Simulation summary

compound, symmetry, case, functional, density of states at the Fermi level [states/(eV atom)]
W, Im-3m, "bromine atoms randomly occupying tungsten lattice sites, c = 3.0/100 per lattice site", r2SCAN on PBEsol geometries, 0.39